Relaxed structures from a DFT study of H on N's site at the threading edge (a-type) dislocation in AlN (P63mc)

They can include metastable forms and reference structures, such as a clean host or a free molecule. Learned potentials proposed many of the starting structures, and made any amorphous part.

The defect in the dipole's cell (Al340HN339, charge -1, net moment 1 μB), relaxed in r2SCAN:
680
Lattice="26.4386 0 -0.0002 1.6211 26.9622 -0.0001 0 0 9.9566" pbc="T T T"
Al 23.606 18.994 0.038
Al 24.326 21.766 0.057
N 8.99 9.049 1.818
N 22.218 16.257 1.84
N 25.101 16.377 1.848
N 20.983 19.081 1.814
N 19.986 21.925 1.847
N 22.179 0.124 1.899
N 18.908 0.156 1.898
N 25.497 0.257 1.897
N 2.381 0.43 1.894
N 15.577 0.361 1.894
N 5.694 0.601 1.895
N 12.258 0.568 1.894
N 8.975 0.669 1.896
N 20.564 2.8 1.893
N 23.796 2.816 1.894
N 0.637 2.933 1.895
N 17.323 2.881 1.895
N 3.954 3.104 1.895
N 14.017 3.069 1.895
N 7.313 3.307 1.898
N 10.661 3.295 1.898
N 19.009 5.505 1.891
N 22.182 5.468 1.889
N 25.368 5.513 1.891
N 2.159 5.642 1.896
N 15.807 5.623 1.896
N 12.522 5.844 1.903
N 5.458 5.858 1.904
N 8.989 6.241 1.93
N 20.662 8.182 1.881
N 23.722 8.178 1.88
N 17.623 8.276 1.881
N 26.775 8.267 1.881
N 3.34 8.452 1.878
N 14.635 8.452 1.878
N 6.216 8.74 1.854
N 11.762 8.734 1.854
N 22.196 10.882 1.87
N 25.181 10.933 1.871
N 19.22 10.956 1.873
N 1.692 11.106 1.873
N 16.281 11.129 1.875
N 4.596 11.356 1.869
N 13.38 11.362 1.87
N 7.493 11.605 1.855
N 10.487 11.605 1.855
N 20.731 13.626 1.862
N 23.677 13.591 1.857
N 17.814 13.809 1.87
N 26.603 13.76 1.866
N 3.068 14.006 1.871
N 14.906 14.029 1.872
N 5.996 14.218 1.867
N 11.981 14.226 1.868
N 8.989 14.292 1.866
N 19.336 16.468 1.856
N 1.543 16.663 1.866
N 16.43 16.704 1.87
N 4.486 16.86 1.87
N 13.486 16.88 1.872
N 7.479 16.965 1.872
N 10.494 16.971 1.872
N 26.31 19.297 1.854
N 18.059 19.362 1.868
N 2.877 19.491 1.873
N 15.067 19.534 1.875
N 5.918 19.616 1.877
N 12.036 19.637 1.877
N 8.979 19.665 1.878
N 24.327 21.824 1.891
N 27.497 22.045 1.878
N 16.824 22.133 1.875
N 4.233 22.211 1.883
N 7.394 22.308 1.884
N 10.543 22.327 1.884
N 13.685 22.266 1.882
N 22.14 24.351 1.908
N 25.564 24.538 1.9
N 18.73 24.621 1.892
N 2.453 24.728 1.892
N 15.428 24.83 1.889
N 5.728 24.887 1.89
N 8.966 24.972 1.89
N 12.187 24.954 1.89
Al 22.365 18.018 2.419
Al 24.966 18.164 2.43
Al 22.179 1.934 2.473
Al 18.934 1.97 2.471
Al 25.458 2.047 2.474
Al 2.327 2.216 2.475
Al 15.635 2.156 2.472
Al 5.66 2.399 2.474
Al 12.305 2.369 2.473
Al 8.983 2.479 2.473
Al 20.588 4.599 2.474
Al 23.782 4.613 2.475
Al 0.57 4.722 2.477
Al 17.386 4.682 2.475
Al 3.845 4.888 2.479
Al 14.126 4.859 2.478
Al 7.209 5.094 2.498
Al 10.772 5.083 2.498
Al 19.112 7.303 2.477
Al 22.19 7.265 2.476
Al 25.277 7.308 2.478
Al 1.907 7.431 2.481
Al 16.061 7.419 2.48
Al 4.908 7.62 2.483
Al 13.069 7.61 2.482
Al 7.733 7.924 2.49
Al 10.243 7.917 2.489
Al 20.689 9.975 2.475
Al 23.703 9.97 2.474
Al 17.699 10.074 2.476
Al 26.706 10.062 2.476
Al 3.225 10.248 2.476
Al 14.752 10.254 2.475
Al 6.126 10.513 2.472
Al 11.852 10.51 2.472
Al 8.99 10.746 2.471
Al 19.227 12.745 2.471
Al 22.198 12.664 2.469
Al 25.182 12.717 2.47
Al 1.683 12.901 2.472
Al 16.297 12.929 2.472
Al 4.592 13.144 2.472
Al 13.386 13.153 2.473
Al 7.508 13.355 2.475
Al 10.47 13.356 2.475
Al 20.73 15.401 2.468
Al 23.691 15.355 2.465
Al 26.613 15.549 2.47
Al 17.819 15.604 2.467
Al 3.068 15.803 2.47
Al 14.908 15.825 2.471
Al 6.005 15.993 2.474
Al 11.968 16.001 2.475
Al 8.987 16.062 2.475
Al 19.43 18.243 2.457
Al 1.436 18.459 2.463
Al 16.508 18.501 2.468
Al 4.428 18.645 2.471
Al 7.458 18.745 2.473
Al 13.524 18.666 2.472
Al 10.5 18.752 2.473
Al 18.311 21.147 2.464
Al 25.947 21.072 2.465
Al 2.685 21.273 2.465
Al 15.214 21.32 2.466
Al 5.835 21.4 2.469
Al 12.097 21.423 2.469
Al 8.971 21.451 2.47
Al 23.937 23.534 2.464
Al 20.35 23.685 2.463
Al 27.278 23.817 2.465
Al 17.021 23.912 2.464
Al 4.125 23.993 2.468
Al 7.362 24.096 2.47
Al 10.569 24.117 2.469
Al 13.777 24.054 2.467
Al 22.166 26.198 2.467
Al 25.489 26.32 2.471
Al 18.819 26.412 2.468
Al 2.377 26.509 2.472
Al 15.497 26.622 2.468
Al 5.688 26.676 2.471
Al 8.965 26.769 2.47
Al 12.217 26.751 2.47
Al 21.194 20.74 2.556
N 7.702 7.833 4.341
N 10.274 7.828 4.341
N 8.99 10.716 4.327
N 7.517 13.332 4.35
N 23.697 15.347 4.342
N 20.716 15.378 4.346
N 22.247 17.998 4.288
N 19.361 18.206 4.331
N 25.075 18.152 4.313
N 1.494 18.435 4.35
N 21.224 20.747 4.333
N 18.93 1.993 4.384
N 22.181 1.959 4.385
N 25.46 2.077 4.383
N 2.331 2.25 4.384
N 15.631 2.185 4.384
N 5.667 2.429 4.388
N 12.299 2.397 4.388
N 8.983 2.503 4.388
N 20.589 4.613 4.379
N 23.783 4.63 4.379
N 0.568 4.742 4.38
N 17.388 4.696 4.381
N 3.842 4.912 4.385
N 14.129 4.879 4.385
N 7.226 5.128 4.392
N 10.755 5.116 4.392
N 19.117 7.3 4.37
N 22.191 7.265 4.37
N 25.273 7.309 4.37
N 1.894 7.424 4.368
N 16.075 7.408 4.369
N 4.877 7.596 4.361
N 13.1 7.584 4.362
N 20.687 9.963 4.363
N 23.705 9.96 4.363
N 26.711 10.049 4.363
N 17.693 10.056 4.364
N 3.231 10.228 4.363
N 14.746 10.23 4.364
N 6.131 10.483 4.352
N 11.848 10.48 4.353
N 19.214 12.724 4.358
N 22.197 12.65 4.354
N 25.191 12.701 4.355
N 1.7 12.878 4.36
N 16.278 12.902 4.361
N 4.61 13.119 4.359
N 13.37 13.128 4.36
N 10.462 13.334 4.35
N 26.629 15.527 4.353
N 17.793 15.57 4.354
N 3.089 15.775 4.358
N 14.89 15.8 4.362
N 6.019 15.974 4.358
N 8.988 16.048 4.358
N 11.957 15.983 4.359
N 16.479 18.481 4.359
N 4.452 18.632 4.362
N 7.467 18.738 4.365
N 10.498 18.745 4.365
N 13.512 18.654 4.364
H 23.599 20.509 4.371
N 18.294 21.148 4.372
N 26.063 21.069 4.368
N 2.714 21.278 4.374
N 15.208 21.321 4.373
N 5.844 21.406 4.374
N 12.096 21.426 4.373
N 8.975 21.456 4.373
N 23.917 23.592 4.385
N 20.344 23.708 4.384
N 17.019 23.934 4.38
N 27.288 23.858 4.385
N 4.132 24.019 4.381
N 7.367 24.114 4.379
N 10.571 24.132 4.378
N 13.776 24.071 4.379
N 22.163 26.229 4.391
N 18.814 26.446 4.383
N 25.489 26.358 4.386
N 2.384 26.548 4.384
N 5.695 26.707 4.384
N 15.492 26.65 4.383
N 8.969 26.792 4.383
N 12.216 26.774 4.383
Al 5.442 5.867 4.939
Al 12.536 5.85 4.938
Al 8.986 6.296 4.859
Al 8.99 8.99 4.941
Al 22.218 16.274 4.949
Al 20.89 19.06 4.936
Al 22.185 0.143 4.959
Al 18.91 0.176 4.956
Al 25.495 0.278 4.963
Al 15.579 0.385 4.959
Al 2.38 0.458 4.962
Al 5.693 0.623 4.96
Al 12.258 0.589 4.958
Al 8.975 0.686 4.958
Al 20.566 2.813 4.96
Al 23.798 2.833 4.96
Al 17.324 2.9 4.958
Al 0.635 2.955 4.96
Al 3.951 3.13 4.959
Al 14.019 3.091 4.957
Al 7.312 3.332 4.952
Al 10.661 3.319 4.951
Al 19.015 5.512 4.959
Al 22.184 5.476 4.96
Al 25.364 5.524 4.959
Al 15.819 5.631 4.954
Al 2.147 5.654 4.955
Al 20.664 8.179 4.962
Al 23.722 8.177 4.962
Al 17.627 8.267 4.962
Al 26.771 8.264 4.963
Al 3.332 8.439 4.963
Al 14.642 8.435 4.963
Al 6.22 8.705 4.955
Al 11.759 8.698 4.954
Al 19.216 10.944 4.963
Al 22.197 10.878 4.962
Al 25.185 10.928 4.962
Al 1.7 11.093 4.963
Al 16.272 11.109 4.962
Al 4.607 11.335 4.961
Al 13.369 11.339 4.961
Al 7.503 11.576 4.96
Al 10.476 11.576 4.959
Al 20.726 13.615 4.96
Al 23.682 13.594 4.96
Al 17.8 13.785 4.96
Al 26.613 13.751 4.96
Al 3.083 13.987 4.96
Al 14.891 14.006 4.961
Al 6.008 14.199 4.962
Al 11.968 14.205 4.962
Al 8.988 14.277 4.961
Al 19.318 16.442 4.955
Al 25.107 16.397 4.955
Al 1.557 16.647 4.958
Al 16.418 16.682 4.958
Al 4.494 16.845 4.962
Al 13.476 16.863 4.963
Al 7.482 16.954 4.963
Al 10.489 16.96 4.963
Al 23.602 18.995 5.035
Al 18.034 19.347 4.951
Al 26.386 19.294 4.954
Al 2.897 19.487 4.962
Al 15.059 19.523 4.961
Al 5.922 19.613 4.964
Al 12.033 19.631 4.964
Al 8.979 19.663 4.964
Al 24.4 21.82 5.012
Al 19.997 21.911 4.956
Al 16.825 22.138 4.962
Al 27.514 22.067 4.974
Al 4.233 22.223 4.965
Al 7.394 22.317 4.964
Al 10.544 22.334 4.963
Al 13.686 22.272 4.962
Al 22.161 24.372 4.956
Al 25.554 24.55 4.973
Al 18.74 24.643 4.957
Al 2.447 24.755 4.964
Al 15.432 24.849 4.959
Al 5.726 24.907 4.962
Al 8.966 24.988 4.961
Al 12.188 24.969 4.96
N 6.216 8.74 6.832
N 11.762 8.733 6.833
N 8.99 9.049 6.797
N 22.197 10.884 6.849
N 25.18 10.936 6.849
N 4.596 11.355 6.847
N 13.379 11.361 6.848
N 7.493 11.604 6.833
N 10.487 11.605 6.834
N 20.726 13.62 6.839
N 23.676 13.602 6.837
N 17.808 13.801 6.848
N 26.602 13.765 6.844
N 3.07 14.004 6.849
N 5.997 14.217 6.845
N 11.98 14.225 6.846
N 8.989 14.292 6.844
N 22.2 16.261 6.818
N 25.102 16.408 6.832
N 19.312 16.451 6.838
N 1.554 16.662 6.846
N 16.42 16.701 6.85
N 4.491 16.859 6.849
N 20.846 19.034 6.803
N 23.562 19.033 6.829
N 26.396 19.303 6.836
N 18.009 19.36 6.842
N 2.908 19.494 6.849
N 24.377 21.891 6.829
N 22.18 0.13 6.877
N 18.909 0.157 6.876
N 25.501 0.265 6.875
N 2.383 0.432 6.872
N 15.579 0.359 6.873
N 5.694 0.601 6.873
N 12.259 0.567 6.873
N 8.976 0.669 6.874
N 20.563 2.801 6.871
N 23.796 2.818 6.873
N 0.638 2.936 6.873
N 17.323 2.882 6.873
N 3.954 3.106 6.874
N 14.017 3.068 6.874
N 7.313 3.307 6.876
N 10.661 3.294 6.876
N 19.009 5.506 6.869
N 22.182 5.469 6.868
N 25.368 5.514 6.869
N 2.159 5.643 6.874
N 15.807 5.623 6.874
N 12.522 5.844 6.881
N 5.458 5.858 6.882
N 8.989 6.241 6.909
N 20.662 8.182 6.859
N 23.722 8.179 6.859
N 17.622 8.275 6.859
N 26.775 8.269 6.859
N 3.34 8.452 6.856
N 14.635 8.451 6.856
N 19.219 10.954 6.851
N 1.691 11.107 6.851
N 16.279 11.126 6.853
N 14.903 14.027 6.851
N 13.481 16.88 6.851
N 7.481 16.964 6.85
N 10.492 16.971 6.851
N 15.048 19.535 6.851
N 5.928 19.617 6.854
N 12.031 19.638 6.855
N 8.981 19.666 6.855
N 20.023 21.903 6.855
N 16.834 22.13 6.862
N 27.511 22.054 6.868
N 4.238 22.214 6.863
N 7.397 22.309 6.863
N 10.544 22.328 6.862
N 13.686 22.267 6.862
N 22.148 24.357 6.885
N 18.737 24.614 6.871
N 25.575 24.565 6.883
N 2.456 24.733 6.871
N 15.43 24.829 6.868
N 5.729 24.888 6.869
N 8.966 24.973 6.869
N 12.187 24.954 6.868
Al 18.933 1.97 7.449
Al 8.99 10.746 7.449
Al 19.224 12.741 7.449
Al 22.198 12.668 7.446
Al 25.18 12.723 7.447
Al 1.682 12.903 7.45
Al 20.719 15.393 7.441
Al 23.688 15.377 7.434
Al 17.803 15.592 7.448
Al 26.61 15.558 7.442
Al 3.074 15.799 7.449
Al 14.901 15.822 7.45
Al 22.243 18.012 7.438
Al 19.353 18.227 7.446
Al 25.029 18.208 7.437
Al 1.477 18.46 7.445
Al 16.479 18.5 7.446
Al 18.335 21.132 7.439
Al 25.937 21.068 7.418
Al 2.69 21.272 7.444
Al 15.218 21.318 7.444
Al 5.838 21.4 7.448
Al 12.098 21.423 7.448
Al 8.972 21.451 7.449
Al 23.953 23.547 7.445
Al 20.366 23.673 7.441
Al 27.279 23.822 7.443
Al 17.027 23.909 7.443
Al 4.125 23.995 7.447
Al 7.363 24.097 7.448
Al 10.57 24.118 7.448
Al 13.778 24.054 7.446
Al 22.168 26.2 7.444
Al 18.823 26.407 7.446
Al 15.498 26.62 7.447
Al 5.689 26.677 7.449
Al 8.966 26.77 7.449
Al 12.218 26.751 7.448
Al 22.178 1.937 7.451
Al 25.46 2.051 7.453
Al 2.327 2.218 7.453
Al 15.636 2.154 7.45
Al 5.661 2.4 7.452
Al 12.305 2.368 7.451
Al 8.983 2.479 7.452
Al 20.587 4.6 7.453
Al 23.782 4.615 7.453
Al 0.57 4.723 7.455
Al 17.386 4.682 7.453
Al 3.845 4.888 7.458
Al 14.126 4.858 7.456
Al 7.209 5.094 7.476
Al 10.772 5.082 7.477
Al 19.112 7.303 7.455
Al 22.19 7.266 7.455
Al 25.277 7.309 7.456
Al 1.907 7.432 7.459
Al 16.061 7.418 7.458
Al 4.908 7.62 7.461
Al 13.069 7.609 7.46
Al 7.733 7.924 7.468
Al 10.243 7.917 7.467
Al 20.689 9.975 7.453
Al 23.703 9.972 7.452
Al 17.698 10.072 7.454
Al 26.705 10.064 7.454
Al 3.225 10.249 7.454
Al 14.751 10.252 7.454
Al 6.126 10.513 7.451
Al 11.852 10.509 7.45
Al 16.292 12.924 7.451
Al 4.593 13.143 7.451
Al 13.384 13.151 7.451
Al 7.508 13.354 7.454
Al 10.47 13.355 7.454
Al 6.008 15.991 7.453
Al 11.965 16 7.453
Al 8.987 16.061 7.454
Al 4.444 18.644 7.45
Al 7.463 18.745 7.452
Al 13.514 18.666 7.45
Al 10.498 18.752 7.452
Al 21.32 20.682 7.462
Al 25.493 26.335 7.453
Al 2.378 26.512 7.451
N 19.116 7.299 9.348
N 22.191 7.264 9.348
N 25.273 7.308 9.348
N 1.894 7.423 9.346
N 16.075 7.408 9.347
N 4.878 7.595 9.34
N 13.1 7.584 9.34
N 7.702 7.833 9.319
N 10.275 7.828 9.319
N 20.686 9.962 9.341
N 23.705 9.959 9.341
N 26.712 10.047 9.341
N 17.693 10.056 9.343
N 3.232 10.227 9.341
N 14.746 10.23 9.343
N 6.131 10.483 9.331
N 11.848 10.48 9.331
N 8.99 10.716 9.306
N 22.196 12.646 9.332
N 19.212 12.721 9.336
N 25.193 12.697 9.333
N 1.702 12.876 9.338
N 16.278 12.903 9.341
N 4.61 13.119 9.337
N 13.37 13.128 9.339
N 7.518 13.333 9.328
N 10.462 13.334 9.329
N 23.695 15.335 9.313
N 20.712 15.369 9.321
N 26.633 15.519 9.327
N 17.795 15.573 9.336
N 3.089 15.776 9.338
N 14.89 15.801 9.34
N 6.019 15.974 9.337
N 8.988 16.048 9.337
N 11.958 15.983 9.338
N 22.241 17.969 9.316
N 25.08 18.124 9.322
N 19.372 18.218 9.329
N 1.488 18.437 9.339
N 16.484 18.482 9.341
N 4.45 18.633 9.344
N 7.466 18.739 9.344
N 10.499 18.745 9.345
N 13.514 18.654 9.344
N 21.347 20.762 9.274
N 18.331 21.14 9.346
N 26.004 21.06 9.336
N 18.93 1.993 9.363
N 22.181 1.959 9.363
N 25.46 2.075 9.363
N 2.33 2.248 9.363
N 15.631 2.183 9.362
N 5.666 2.428 9.367
N 12.3 2.396 9.366
N 8.984 2.503 9.367
N 20.589 4.612 9.357
N 23.783 4.629 9.357
N 0.567 4.741 9.359
N 17.388 4.696 9.359
N 3.842 4.911 9.363
N 14.129 4.879 9.363
N 7.226 5.127 9.37
N 10.755 5.116 9.37
N 2.698 21.275 9.354
N 15.218 21.319 9.351
N 5.84 21.406 9.353
N 12.099 21.425 9.351
N 8.974 21.455 9.352
N 23.905 23.565 9.38
N 20.355 23.71 9.361
N 17.025 23.931 9.358
N 27.282 23.853 9.363
N 4.129 24.017 9.359
N 7.366 24.114 9.357
N 10.572 24.131 9.357
N 13.778 24.07 9.357
N 22.165 26.228 9.37
N 18.816 26.443 9.361
N 25.486 26.352 9.37
N 2.381 26.545 9.363
N 15.493 26.648 9.361
N 5.694 26.706 9.362
N 8.969 26.792 9.361
N 12.216 26.773 9.361
Al 8.986 6.296 9.837
Al 22.184 0.142 9.938
Al 18.911 0.175 9.934
Al 25.493 0.274 9.942
Al 15.58 0.384 9.936
Al 2.378 0.456 9.94
Al 5.693 0.622 9.938
Al 12.259 0.588 9.936
Al 8.976 0.686 9.936
Al 20.566 2.813 9.938
Al 23.798 2.833 9.939
Al 17.324 2.899 9.936
Al 0.634 2.954 9.939
Al 3.95 3.129 9.937
Al 14.019 3.091 9.935
Al 7.312 3.331 9.93
Al 10.661 3.319 9.93
Al 19.015 5.511 9.937
Al 22.184 5.476 9.938
Al 25.364 5.523 9.937
Al 15.819 5.63 9.933
Al 2.147 5.653 9.934
Al 5.442 5.866 9.917
Al 12.536 5.85 9.916
Al 20.664 8.178 9.94
Al 23.722 8.176 9.94
Al 17.627 8.267 9.941
Al 26.772 8.263 9.941
Al 3.332 8.439 9.941
Al 14.642 8.435 9.941
Al 6.22 8.705 9.933
Al 11.759 8.698 9.932
Al 8.99 8.99 9.919
Al 19.215 10.942 9.941
Al 22.197 10.875 9.94
Al 25.186 10.924 9.94
Al 1.7 11.091 9.94
Al 16.272 11.11 9.941
Al 4.607 11.335 9.939
Al 13.369 11.339 9.939
Al 7.503 11.576 9.938
Al 10.476 11.576 9.938
Al 20.724 13.61 9.939
Al 23.683 13.585 9.935
Al 26.616 13.746 9.937
Al 17.801 13.787 9.939
Al 3.083 13.987 9.938
Al 14.891 14.006 9.94
Al 6.008 14.199 9.94
Al 11.968 14.205 9.941
Al 8.988 14.277 9.94
Al 22.218 16.244 9.934
Al 19.325 16.445 9.932
Al 25.107 16.37 9.929
Al 1.553 16.645 9.935
Al 16.42 16.683 9.938
Al 4.493 16.845 9.941
Al 13.477 16.863 9.942
Al 7.481 16.954 9.942
Al 10.489 16.96 9.942
Al 20.917 19.086 9.892
Al 18.04 19.349 9.933
Al 26.366 19.292 9.926
Al 2.891 19.487 9.943
Al 15.062 19.523 9.942
Al 5.92 19.613 9.944
Al 12.035 19.631 9.943
Al 8.979 19.663 9.943
Al 20.048 21.901 9.894
Al 16.844 22.134 9.931
Al 27.485 22.06 9.937
Al 4.225 22.222 9.942
Al 7.392 22.316 9.941
Al 10.545 22.333 9.941
Al 13.692 22.27 9.939
Al 22.158 24.371 9.934
Al 25.547 24.535 9.946
Al 18.745 24.639 9.934
Al 2.443 24.75 9.941
Al 15.435 24.847 9.937
Al 5.724 24.905 9.94
Al 8.966 24.987 9.939
Al 12.189 24.968 9.938
